First-principles data

HISS run on an O vacancy with added F near the interface of amorphous Al2O3 on amorphous InGaZn4O7, 1.0 Å into the amorphous InGaZn4O7 from interface 1 (remark: one site in one model; shallow levels aren't counted) finished: Fermi-level-independent charge state in the band gap of amorphous InGaZn4O7 = 1 e